Calculated properties

[r2SCAN] Li5SiN3 in C2/c: electron mass (at 3° from c) = 0.29 m_e, electron mass (along b) = 0.55 m_e, electron mass (at 3° from the normal to the bc plane) = 0.76 m_e
[r²SCAN+rVV10] CdRb2Cs2Sb2 in R-3m: electrons per atom (filled shells, Sb 5s) = 1.8, band centre from the valence band top (filled shells, Sb 5s) = -7.79 eV, electrons per atom (filled shells, Sb 5p) = 4.6, band centre from the valence band top (filled shells, Sb 5p) = -0.74 eV
[r2SCAN] CoZr6Ge2 in P-62m: nearest neighbours (Zr–Co) = 2.58 Å, nearest neighbours (Zr–Ge) = 2.90 Å
[r²SCAN+rVV10] ordered MgTe0.75Se0.25 in R3m: electron mass (in the ab plane) = 0.24 m_e, electron mass (along c) = 0.26 m_e